* quartz (SiO2) (space group P3221, No. 154), sodium interstitial defect, defect charge of +1: DFT (r2SCAN) (remark: such values missed their lab check) initial-state O 1s binding-energy shift from the perfect crystal (mean over 2 atoms 2.2 Å from the defect's centre) 1.31 eV, initial-state O 1s binding-energy shift from the perfect crystal (mean over 3 atoms 2.4 Å from the defect's centre) 1.28 eV, initial-state O 1s binding-energy shift from the perfect crystal (one atom 2.5 Å from the defect's centre) 1.28 eV, initial-state O 1s binding-energy shift from the perfect crystal (mean over 2 atoms 3.5 Å from the defect's centre) 0.80 eV, initial-state O 1s binding-energy shift from the perfect crystal (one atom 3.6 Å from the defect's centre) 0.86 eV
* bixbyite In2O3 (space group Ia-3), F on O's site, charge +1: DFT (r2SCAN) (remark: such values missed their lab check) initial-state O 1s binding-energy shift from the perfect crystal (one atom 2.8 Å from the defect's centre, the 3rd highest in value of 3 sorts there) 0.42 eV, initial-state O 1s binding-energy shift from the perfect crystal (mean over 3 atoms 2.8 Å from the defect's centre, the 2nd highest in value of 3 sorts there) 0.57 eV, initial-state O 1s binding-energy shift from the perfect crystal (one atom 2.8 Å from the defect's centre, the highest in value of 3 sorts there) 0.61 eV, initial-state O 1s binding-energy shift from the perfect crystal (mean over 2 atoms 3.2 Å from the defect's centre) 0.40 eV, initial-state O 1s binding-energy shift from the perfect crystal (mean over 2 atoms 3.3 Å from the defect's centre) 0.39 eV, initial-state O 1s binding-energy shift from the perfect crystal (mean over 2 atoms 3.6 Å from the defect's centre) 0.36 eV
* monoclinic HfO2 (space group P21/c, No. 14), hydrogen interstitial defect, defect charge of -1: DFT (r2SCAN) (remark: such values missed their lab check) initial-state O 1s binding-energy shift from the perfect crystal (one atom 2.7 Å from the defect's centre, the higher in value of 2 sorts there) -0.12 eV, initial-state O 1s binding-energy shift from the perfect crystal (one atom 2.8 Å from the defect's centre) -0.16 eV, initial-state O 1s binding-energy shift from the perfect crystal (one atom 3.6 Å from the defect's centre) -0.28 eV, initial-state O 1s binding-energy shift from the perfect crystal (one atom 3.9 Å from the defect's centre) -0.32 eV, initial-state O 1s binding-energy shift from the perfect crystal (one atom 4.0 Å from the defect's centre) -0.31 eV
* indium gallium zinc oxide InGaZnO4 (space group P2/m, No. 10), vacancy on the gallium sublattice, host with row-type Ga–Zn order, defect in charge state q = -3: DFT (r2SCAN) (remark: such values missed their lab check) initial-state O 1s binding-energy shift from the perfect crystal (one atom 2.1 Å from the defect's centre, the lower in value of 2 sorts there) -2.09 eV, initial-state O 1s binding-energy shift from the perfect crystal (one atom 2.1 Å from the defect's centre, the higher in value of 2 sorts there) -1.90 eV, initial-state O 1s binding-energy shift from the perfect crystal (mean over 2 atoms 2.2 Å from the defect's centre) -2.12 eV, initial-state O 1s binding-energy shift from the perfect crystal (one atom 2.7 Å from the defect's centre) -1.53 eV
* monoclinic ZrO2, chlorine dopant on an oxygen site, O site (3 × Zr, 2.05–2.16 Å), q = -1: DFT (r2SCAN) (remark: such values missed their lab check) initial-state O 1s binding-energy shift from the perfect crystal (one atom 3.0 Å from the defect's centre, the lower in value of 2 sorts there) -0.12 eV, initial-state O 1s binding-energy shift from the perfect crystal (one atom 3.0 Å from the defect's centre, the higher in value of 2 sorts there) 0.05 eV, initial-state O 1s binding-energy shift from the perfect crystal (one atom 3.1 Å from the defect's centre) -0.15 eV, initial-state O 1s binding-energy shift from the perfect crystal (one atom 3.3 Å from the defect's centre) -0.10 eV, initial-state O 1s binding-energy shift from the perfect crystal (one atom 4.4 Å from the defect's centre) 0.27 eV
* wurtzite ZnO (space group P63mc, No. 186), hafnium dopant on a zinc site, defect charge of +2: DFT (r2SCAN) (remark: such values missed their lab check) initial-state O 1s binding-energy shift from the perfect crystal (mean over 4 atoms 2.0 Å from the defect's centre) 1.56 eV, initial-state O 1s binding-energy shift from the perfect crystal (one atom 3.0 Å from the defect's centre) 1.09 eV
* sapphire (Al2O3), zinc-vacancy pair (Zn_{Al}–V_{O}), defect charge of -1: DFT (r2SCAN) (remark: such values missed their lab check) initial-state O 1s binding-energy shift from the perfect crystal (mean over 2 atoms 2.4 Å from the defect's centre) -0.80 eV, initial-state O 1s binding-energy shift from the perfect crystal (one atom 2.5 Å from the defect's centre, the lower in value of 2 sorts there) -1.06 eV, initial-state O 1s binding-energy shift from the perfect crystal (one atom 2.5 Å from the defect's centre, the higher in value of 2 sorts there) -0.99 eV, initial-state O 1s binding-energy shift from the perfect crystal (one atom 2.7 Å from the defect's centre) -0.16 eV, initial-state O 1s binding-energy shift from the perfect crystal (one atom 2.8 Å from the defect's centre, the lower in value of 2 sorts there) -0.27 eV, initial-state O 1s binding-energy shift from the perfect crystal (one atom 2.8 Å from the defect's centre, the higher in value of 2 sorts there) -0.21 eV
* hafnium zirconium oxide HfZrO4 (space group Pc, No. 7), aluminum-fluorine pair (Al_{Zr}–F_{O}), polar orthorhombic, layer-by-layer Hf/Zr ordering on (001), defect charge 0, O site (nearest neighbors: 2 Zr at 2.04–2.16 Å, 1 Hf at 2.13 Å): DFT (r2SCAN) (remark: such values missed their lab check) initial-state O 1s binding-energy shift from the perfect crystal (one atom 2.0 Å from the defect's centre) -0.19 eV, initial-state O 1s binding-energy shift from the perfect crystal (one atom 2.2 Å from the defect's centre) -0.19 eV, initial-state O 1s binding-energy shift from the perfect crystal (one atom 2.3 Å from the defect's centre) -0.30 eV, initial-state O 1s binding-energy shift from the perfect crystal (one atom 2.5 Å from the defect's centre) -0.36 eV, initial-state O 1s binding-energy shift from the perfect crystal (one atom 2.7 Å from the defect's centre) -0.63 eV, initial-state O 1s binding-energy shift from the perfect crystal (one atom 2.9 Å from the defect's centre, the lower in value of 2 sorts there) -0.05 eV